First-principles data

GW (G0W0 from r²SCAN) gives TiNb3O6 [#148] a computed smallest valence-to-conduction band separation at the same k-point of 1.39 eV, a QP weight at the VBM of 0.72, a Z_CBM of 0.70, a computed SOC-corrected band gap of 1.25 eV and a computed spin-orbit-corrected direct band-gap energy of 1.39 eV.
r²SCAN+rVV10 gives CsCdIrBr6 [#149] a principal EFG component Vzz at the Br site of 36.3 ×10²¹ V/m², an asymmetry parameter of the electric field gradient at Br of 0.71, an absolute value of eQV_zz/h at the bromine nucleus of 271 MHz and a highest Br NQR frequency of 146 MHz.
r²SCAN predicts that ZrAgZnSn [#47] has a mean ε2 over 800–2500 nm (interband only, no Drude term) of 18.
r²SCAN predicts that Hf3Cu2Zn7 [#166] has a magnetic moment of 0.18 Bohr magnetons per atom.
r²SCAN predicts that Y2ZrPd5Al2 [#127] has a worst-axis resistivity scaling figure of merit ρ0 × λ of 22.8 ×10⁻¹⁶ Ω m².
r²SCAN gives KSrB12 [#225] a closest B–B contact distance of 1.69 Å, a shortest K–B distance of 3.08 Å and a shortest Sr–B distance of 3.08 Å.
r²SCAN+rVV10 predicts that La3ZnN [#62] has a shortest La–N distance of 2.56 Å and a shortest La–Zn distance of 3.01 Å.
r²SCAN+rVV10 predicts that La4AsPSe2 [#10] has an elastic tensor component C44 of 61.0 GPa, an elastic tensor component C55 of 61.0 GPa, an elastic tensor component C66 of 44.9 GPa, an elastic tensor component C15 of -24.6 GPa, an elastic tensor component C25 of 23.9 GPa and an elastic tensor component C35 of -0.4 GPa.